DFT (PBE) run on CdMgGe (I-4m2, #119) finished: cell volume per atom = 23.8 A^3/atom
DFT (PBEsol) run on B5N3P2 (R3m, #160) finished: volumetric mass density = 3.272 g cm⁻³, mean nearest-neighbour (NN) spacing = 1.645 Å, lattice parameter along the a axis = 2.818 Å, c-axis length = 34.99 Å, average nearest-neighbor distance at the 4-coordinate P site = 1.850 Å
RPBE run on VTaZrLu (Pmm2, #25) (remark: doubtful: it includes the strain energy of another functional's geometry) finished: heat of formation = 0.39 eV atom⁻¹
BLYP run on ZnSn4S5 (I4/mmm, #139) finished: lowest ω_opt(Γ) (< 0 if imaginary) = -153.3 cm⁻¹
DFT (PBEsol) run on ordered Mg0.5Zn0.5O (Cm, #8) finished: lattice parameter along the a axis = 11.70 Å, unit cell dimension b = 3.268 Å, c-axis length = 5.609 Å, volumetric mass density = 4.272 g cm⁻³, mean nearest-neighbour (NN) spacing = 1.967 Å, conventional unit cell angle β = 118.1 degrees
DFT (PBEsol) run on Al3As2Sb (Imm2, #44), under uniaxial strain of +1.6% in the [100] direction finished: cell volume per atom = 25.1 A^3/atom
r2SCAN meta-GGA run on Co5PtFeMn (Pmmm, #47), under uniaxial strain of -3.6% in the [001] direction finished: magnetization M = 1.91 μB per atom
DFT-LDA run on ordered SrHf0.5Zr0.5O3 (P4/mmm, #123) finished: heat of formation = -3.88 eV atom⁻¹
SCAN run on NiPt3GeSi3 (Pm, #6), shear strain of +2.25% between the [001] and [010] directions finished: N(E) within ~0.2 eV of E_F = 0.267 states/eV per atom
MACE-MPA-0 (machine-learned potential) run on WMoN2 (Imm2), +1.2% uniaxial strain along [010] finished: cell volume per atom = 9.9 A^3/atom
MACE-MPA-0+D3(BJ) (machine-learned potential) run on Cd4HgS5 (Cm) finished: G_Hill = 12.33 GPa, Young's modulus (Voigt–Reuss–Hill average) = 34.48 GPa
DFT (PBE) run on Co3VN (Pm-3m, #221), (001)-plane biaxial strain: +1.5% finished: volumetric mass density = 7.463 g cm⁻³, mean nearest-neighbour (NN) spacing = 2.036 Å, min. N–1NN distance = 1.857 Å, largest N–ligand distance in the first coordination shell = 1.903 Å, ε_zz (z normal to the (001) plane) = -0.971 %
rVV10 run on ZnCu (Pm-3m, #221), constrained to the AuZn lattice (remark: without LO-TO splitting) finished: highest-frequency Γ mode without LO–TO splitting = 98 cm⁻¹
DFT (PBEsol) run on ZrTiSi4 (F222), +1% uniaxial strain along [001] finished: lattice parameter along the a axis = 4.911 Å, unit cell dimension b = 8.415 Å, c-axis length = 8.813 Å, volumetric mass density = 4.586 g cm⁻³, mean nearest-neighbour (NN) spacing = 2.603 Å, min. Ti–1NN distance = 2.631 Å
DFT (PBEsol) run on TiAs (P63/mmc), +1.5% shear strain between [1-100] and [11-20] finished: mean nearest-neighbour (NN) spacing = 2.532 Å, min. As–1NN distance = 2.504 Å, largest As–ligand distance in the first coordination shell = 2.622 Å
DFT-LDA run on GaInZn3O6 (R3m, #160), (0001)-plane biaxial strain: +2.4% finished: reciprocal of the direction-averaged inverse hole effective mass = 1.055 m_e, total energy per atom referenced to zero strain = 10.81 meV per atom, average in-plane normal stress (+ tensile, − compressive) = 6.040 GPa